Calculated properties

defect complex of an oxygen vacancy and an added selenium atom near the a-SiO$_2$/a-InGaZnO$_4$ heterointerface, 1.3 Å into the amorphous InGaZnO4 from interface 1
functional: DFT-HSE06
remark: one site in one model; the passivant doesn't stay bonded at the defect; this method missed its lab check
isotropic part of the 77Se hyperfine tensor at the atom with the largest spin, charge state +5: -76.1 MHz

defect complex of an oxygen vacancy and an added selenium atom near the a-Al$_2$O$_3$/a-InGaZnO$_4$ heterointerface, 0.2 Å into the amorphous InGaZnO4 from interface 1
functional: DFT-HSE06
remark: one site in one model; the passivant doesn't stay bonded at the defect; its depth differs with its charge; this method missed its lab check
isotropic part of the 77Se hyperfine tensor at the atom with the largest spin, charge state +3: 1.9 MHz